Calculated properties

## TlAuSe in Pmma
r2SCAN+rVV10 results
mass per unit volume: 9.77 g cm⁻³
energy above the lowest-energy combination of other phases: 14 meV atom⁻¹
cohesive energy Ec: 3.23 eV/atom

## Zr5Pb2C3 in R-3m
r²SCAN results
net magnetic moment μ: 0.00 μ_B/atom

## ZrMn₃N in P4/mmm
r2SCAN+rVV10 results
formation energy per atom: -0.72 eV/atom

## ZrNb₄Be₂Si in Fmm2, no spin
r²SCAN results
mass per unit volume: 6.76 g cm⁻³
cohesive energy Ec: 5.80 eV/atom
total DOS at the Fermi energy: 0.79 per eV per atom

## (CH₄N₂)(C₂N₂S₄) in P1
r2SCAN+D4 results
calculated band gap Eg: 2.52 eV

## KAgBi₂Te₄ in R3̄m
r2SCAN+rVV10 results
net magnetic moment μ: 0.00 μ_B/atom

## Cs₂NiSb₂ in Cmcm
DD-r2SCANH with spin-orbit coupling results
calculated band gap Eg: 1.39 eV

## LiBaSb in P63/mmc
GGA-PBE results
mass per unit volume: 4.59 g cm⁻³
energy above the lowest-energy combination of other phases: -89 meV atom⁻¹
cohesive energy Ec: 3.03 eV/atom